Simulation summary

crystal  symmetry  system  functional  result
Zr$_{2}$B$_{3}$  #63  -  r2SCAN  spin polarisation of the current, negative for the minority spin 0.00 %; lowest plasma frequency of any direction 3.41 eV; highest plasma frequency of any direction 5.00 eV; resistivity times mean free path 15.2 10⁻¹⁶ Ω m²; resistivity times mean free path, along the best axis 9.9 10⁻¹⁶ Ω m²; resistivity times mean free path, along the worst axis 23.9 10⁻¹⁶ Ω m²
full-Heusler Co$_{2}$CrAl  -  u: 0.1, j: 0.0, double counting: fixed, kelvin: 600, wavelength: 365  r2SCAN+DMFT at 600 K with U = 0.1 eV, J = 0 eV and a fixed double counting, paramagnetic, from the conductivity under 0.5 eV  plasma energy of the conductivity under 0.5 eV by DMFT 4.81 eV